ordered Cd0.8Zn0.2Te (Cm), -0.5% isotropic strain within the (001) plane
functional: Stillinger-Weber (force field)
atomic volume: 33 Å3/atom